Simulation summary

o-HfO2 [Pca2_1], point defect Sr_Hf, net spin 1 μB at charge +1 and 0 μB at charge 0 by HSE06 + one-dimensional multiphonon theory (remark: the same atoms are lower as another defect; from an extrapolated curve; near or past the s-wave limit, so it only shows fast capture; such values missed their lab check badly, and real capture can be far faster) => σp(T = 300 K) for direct multiphonon capture of a hole at a defect of charge 0 5.7e-15 cm², σp(T = 150 K) for direct multiphonon capture of a hole at a defect of charge 0 5.7e-15 cm², σp(T = 450 K) for direct multiphonon capture of a hole at a defect of charge 0 5.7e-15 cm², Cp (300 K, direct multiphonon capture, defect charge q = 0 before capture) 3.6e-08 cm³/s, thermal activation energy of σp near 300 K, hole capture by the defect in charge state 0 0.00 eV
TiSi2 [Fddd], point defect S_i, most stable site, S taken from H2S with release of H2 by RPBE on rescaled r²SCAN geometries (remark: not checked against measurements; the lowest interstitial has a host atom off its site, which may take a high barrier to reach) => E_sol (no ZPE) 2.79 eV, dissolution energy with r2SCAN zero-point correction 2.71 eV
Ga-Zn-O in the amorphous phase (Ga:Zn at. ratio 5:1), O atom (bonded to 3 Ga; 3.00 Å from the defect) at an O vacancy (charge 0; the missing O was bonded to 3 Ga; nearest metals Ga at 1.5 Å, Ga at 1.6 Å, Ga at 2.1 Å, Ga at 3.6 Å and Ga at 3.7 Å) by HSE06 on r²SCAN geometries (remark: such values missed their lab check; a learned potential made the glass) => C_Q(¹⁷O) 6.27 MHz
(110) facet of RuAl, Al/Ru-terminated, with adsorbed CH3C, 1.01 nm² cell by rev-vdW-DF2 (remark: a forced packing, past saturation) => Φ at 11.8 adsorbates per nm² 3.15 eV, adsorbate Bader charge, averaged over the adlayer, at 11.8 adsorbates/nm² -0.81 e
BH2 on F/Mo(321) at an F precoverage of 10.8 atoms/nm², 1.11 nm² cell by optB88-vdW//rev-vdW-DF2 (remark: the same calculation in rev-vdW-DF2 missed its lab check on clean surfaces) => E_form using BH3 gas and H2 gas as references -1.18 eV, weakening of adsorption relative to the clean surface (positive if weaker) 1.36 eV
In-Zn-O in the amorphous phase (In:Zn at. ratio 1:2), O atom (bonded to 2 In and 2 Zn; 3.96 Å from the defect) at an O vacancy holding one H (charge +1; as H on metal; the missing O was bonded to 5 Zn; nearest metals Zn at 1.9 Å, Zn at 2.0 Å, Zn at 2.1 Å, Zn at 2.4 Å and Zn at 2.5 Å) by r²SCAN (remark: such values missed their lab check; a learned potential made the glass) => C_Q(¹⁷O) 3.17 MHz, asymmetry parameter η of the electric field gradient tensor 0.44
IrO2 [P42/mnm], Ga migration by the vacancy mechanism, on Ir's site, paired with a vacancy of Ir by PBEsol on r²SCAN geometries (remark: not checked against measurements) => vacancy–solute binding energy, positive for attraction -0.01 eV
SiH2I adsorbed on the Co/Si-terminated (100) surface of CoSi precovered with 0.6 iPr-dad per nm², 1.56 nm² cell, iPr-dad: 1,4-diisopropyl-1,4-diazabutadiene by rev-vdW-DF2 (remark: this method missed its lab check on clean surfaces; the clean surface's cell may differ in width) => weakening of adsorption relative to the clean surface (positive if weaker) -0.14 eV
bare (100) surface of TiC, ordered monolayer of the thiol C12H26S (R-SH → RS* + ½ H2, R = dodecyl), 4.29 molecules per nm², 2 per cell by r²SCAN+rVV10 on rev-vdW-DF2 geometries (remark: this kind of calculation missed its lab check; such changes were mostly too negative) => coating-induced work function change -0.80 eV
HfZrO4 [Pc], Si on Hf's site next to a vacancy of O, on the O site with 2 Hf + 1 Zr neighbours at a mean 2.11 Å, net spin 0 μB at charge +2 and 1 μB at charge +1 by HISS (remark: one charge is never the lowest (negative U); from an extrapolated curve; such barriers missed their lab check, and real ones can be far lower) => classical barrier for electron capture at charge state +2 (configuration-coordinate diagram) 0.03 eV
NaCl-type AlN with 8.33% Ga and 8.33% Y substitution on the cation sublattice, stress-free, one quasi-random Al40Ga4Y4N48 cell by r²SCAN+rVV10 => effective number of nearest neighbors of Al 5.8, mean bond length at Al sites 2.044 angstrom, effective number of nearest neighbors of Y 6.0, mean bond length at Y sites 2.234 angstrom, effective number of nearest neighbors of Ga 5.7, mean bond length at Ga sites 2.081 angstrom
low quartz (SiO2), H_i–Ge_Si complex, net spin 0 μB at charge +1 and 1 μB at charge 0 by DD-r²SCAN (remark: it has rearranged away from the named sites; one charge is never the lowest (negative U); one vibration describes it poorly; such values missed their lab check) => Huang–Rhys factor in charge state +1, starting from the geometry of charge state 0 90, energy of the effective phonon mode at charge +1, 1D configuration coordinate for the +1/0 transition 37 meV, Huang–Rhys factor in charge state 0, starting from the geometry of charge state +1 89, energy of the effective phonon mode at charge 0, 1D configuration coordinate for the +1/0 transition 30 meV, PL FWHM (0 K, hole capture, initial charge 0) 0.61 eV
adsorbate-free Rh(111), band of the Al-Cl stretch of Cl bonded to Al and Rh (one mode per cell) at the reacting site after the step AlCl3 → AlCl2* + Cl*, 1.0 nm² cell by r²SCAN+rVV10 (remark: not checked against measurements; the product may have lower forms) => IIR per cell (E ⊥ surface) 7.7 km/mol
In-Ga-Zn oxide (amorphous, 5:1:3 metal atomic ratio), Zn atom (bonded to 4 O; 2.53 Å from the defect) at an O vacancy holding two H (charge +2; as one H on metal and a hydroxyl; the missing O was bonded to 2 In, 1 Ga and 1 Zn; nearest metals In at 2.2 Å, Zn at 2.2 Å, In at 2.3 Å, Ga at 2.3 Å and In at 3.4 Å) by r²SCAN (remark: not checked against measurements; a learned potential made the glass; without the cell's charged background, about 0.2 eV higher per unit of positive charge; with the core hole its sign may differ) => Zn 1s XPS binding energy shift (initial-state approximation) referenced to the mean of all Zn sites in the defect-free film -0.02 eV, initial-state contribution to the Zn 1s binding energy shift, referenced to the same atom with no defect present 0.10 eV
adsorbate-free Co(0001), band of the Co-O stretch of O bonded to three Co and Mo (mixed with the Mo-O stretch of O bonded to three Co and Mo; one mode per cell) at the reacting site after the step MoOCl4 → MoOCl3* + Cl*, 0.8 nm² cell by PBEsol (remark: such values missed their lab check in r2SCAN+rVV10; the product may have lower forms) => harm. freq. 555 1/cm
clean 4H-SiC(11-20), etch step XeF2(g) → F (on 1 Si) + XeF (on 1 C) (XeF2 breaking its Xe-F bond), 1.07 nm² cell by rev-vdW-DF2//r²SCAN+rVV10 (remark: not checked against measurements) => reaction energy referenced to the separated reactants -3.90 eV
first transition state in the aqueous oxidation of the Si-Si bond of Si(SiH3)3-SiH3 (a cluster model of silicon) by H2O2 with HF, 3 further explicit waters, etchant at 1 mol/L, its parts already together, multistep oxidation; at this point: Si-F forms and 2 H transfers by B3LYP-D4/C-PCM => Si–Si(leaving group) distance 2.438 angstrom, imag. freq. (abs. value) 131 1/cm
the aqueous oxidation of the Si-Si bond of Si(OH)3-Si(SiH3)3 (a cluster model of silicon) by HO2⁻, 3 further explicit waters, etchant at 1 mol/L, multistep oxidation by PBE0-D3(BJ)/SMD//B3LYP-D4 (remark: this method missed its lab check; the change with temperature is unreliable) => log10 of the Eyring rate constant per bond (s⁻¹) at 80 °C and 1 M etchant 5.3
MgO [Fm-3m], Au on Mg's site, charge 0, spin 1/2, about D4h symmetry, nucleus: Au with 6 O at 2.19 to 2.37 Å, part of the defect and with the most spin by HSE06 (remark: transition-metal guests' couplings missed their lab check; the orbital term is left out, and may be large) => principal component of the ¹⁹⁷Au HFC tensor with the smallest absolute value -167 MHz, middle-magnitude ¹⁹⁷Au hyperfine A-tensor eigenvalue -167 MHz, ¹⁹⁷Au principal hyperfine coupling constant of largest magnitude -242 MHz, ¹⁹⁷Au isotropic hyperfine coupling from core spin polarization -99.8 MHz
zinc blende BN, point defect Be_i, in the lowest form on its migration path by r²SCAN (remark: not checked against measurements) => isotropic elastic dipole in charge state +2 with the Fermi level at the VBM (positive for lattice expansion) 16.5 eV
In-Ga-O in the amorphous phase (In:Ga at. ratio 1:2), Ga atom (bonded to 4 O at 1.84 to 1.90 Å), defect-free, quenched sample 7 by r²SCAN with semicore states (remark: such values missed their lab check; a learned potential made the glass) => nuclear quadrupole coupling constant C_Q of ⁷¹Ga -17.0 MHz
In-Ga-Zn oxide (amorphous, 2:1:3 metal atomic ratio), O atom (bonded to 2 In and 2 Zn; 2.65 Å from the defect) at an O vacancy (charge +2; the missing O was bonded to 2 Ga and 2 Zn; nearest metals Ga at 2.1 Å, Zn at 2.2 Å, Zn at 2.4 Å, Ga at 2.4 Å and Zn at 3.2 Å) by r²SCAN (remark: not checked against measurements; a learned potential made the glass; without the cell's charged background, about 0.2 eV higher per unit of positive charge; with the core hole its sign may differ) => O 1s XPS binding energy shift (initial-state approximation) referenced to the mean of all O sites in the defect-free film 0.31 eV, initial-state contribution to the O 1s binding energy shift, referenced to the same atom with no defect present 0.43 eV
β-Ga2O3 [C2/m], Hf on Ga's site next to interstitial H, in its lowest form at each charge by HSE06 (remark: the pair may not be bound; not checked against measurements) => thermodynamic transition level ε(+2/0) relative to the valence band maximum at a hydrostatic volumetric strain of -1.5% 3.857 eV, thermodynamic transition level ε(+2/0) relative to the valence band maximum at a hydrostatic volumetric strain of +1.5% 3.846 eV, (+2/0) charge transition level above the VBM at -2% biaxial strain in the (001) plane 3.916 eV, (+2/0) charge transition level above the VBM at +2% biaxial strain in the (001) plane 3.696 eV, CTL (+2/0) referenced to the valence band edge at -1% strain, uniaxial loading along [100] 3.868 eV, CTL (+2/0) referenced to the valence band edge at +1% strain, uniaxial loading along [100] 3.834 eV
zinc blende GaAs, Ga_As–Cu_Ga complex, charge -2, atom: As with 1 Cu at 2.33 Å and 3 Ga at 2.43 to 2.45 Å, 2.3 Å from the defect by r²SCAN ΔSCF (remark: such values missed their lab check; one k-point can split like atoms by about 0.3 eV) => As 3d core-level binding energy shift from the defect-free crystal -0.78 eV, As 3d BE shift due to initial-state effects, relative to the perfect lattice -0.75 eV, final-state term of the As 3d CLS (referenced to the defect-free bulk) -0.03 eV